First-principles data

| Crystal | Space group | Case | Functional | Remark | Result |
|---|---|---|---|---|---|
| YRh4Ge6 | I-42m | fluorine at an interstitial site | r2SCAN | - | binding energy of an extra fluorine atom to the host lattice 2.25 eV; relaxation volume of one F interstitial 7.7 Å³; total magnetic moment of the cell with one extra F atom relative to the pristine cell 0.00 μ_B |
| Zr3RuO | Cmcm | fluorine at an interstitial site | r2SCAN | - | binding energy of an extra fluorine atom to the host lattice 3.20 eV; relaxation volume of one F interstitial 8.6 Å³; total magnetic moment of the cell with one extra F atom relative to the pristine cell 0.00 μ_B |
| Ba5Co4MnO14 | P21 | fluorine at an interstitial site | r2SCAN+U | - | binding energy of an extra fluorine atom to the host lattice 2.09 eV; relaxation volume of one F interstitial -0.3 Å³; total magnetic moment of the cell with one extra F atom relative to the pristine cell 1 μ_B |
| vanadium tetraphosphide (VP4) | C2/c | fluorine at an interstitial site | r2SCAN | - | binding energy of an extra fluorine atom to the host lattice 1.16 eV; relaxation volume of one F interstitial 11.3 Å³; total magnetic moment of the cell with one extra F atom relative to the pristine cell 1 μ_B |
| ScNi4Ge2 | P42/mnm | interstitial F | r2SCAN | - | binding energy of an extra fluorine atom to the host lattice 1.85 eV; relaxation volume of one F interstitial 8.4 Å³; total magnetic moment of the cell with one extra F atom relative to the pristine cell 0.00 μ_B |
| GaSi3C3N | Pm | fluorine at an interstitial site | r2SCAN | may include the filling of a band | binding energy of an extra fluorine atom to the host lattice -1.69 eV |
| SnGe7 | P-43m | interstitial F | r2SCAN | - | binding energy of an extra fluorine atom to the host lattice 2.06 eV; relaxation volume of one F interstitial 4.3 Å³; total magnetic moment of the cell with one extra F atom relative to the pristine cell 0.00 μ_B |
| Ca5Ni2Sb | I4/mcm | fluorine at an interstitial site | r2SCAN | - | binding energy of an extra fluorine atom to the host lattice 6.13 eV; relaxation volume of one F interstitial -5.7 Å³; total magnetic moment of the cell with one extra F atom relative to the pristine cell 0.10 μ_B |